First-principles data

crystal, space group, method, remark, LiH–NaH mixing energy (Fm-3m endmembers as reference) [meV per atom]
cubic Na3LiH4, "Pm-3m, no. 221", DFT-PBEsol, doubtful: the cell and its end members may not have kept one structure, 42.65
tetragonal NaLiH2, "P4/mmm, no. 123", DFT-PBE, doubtful: it includes the strain energy of another functional's geometry, 66.38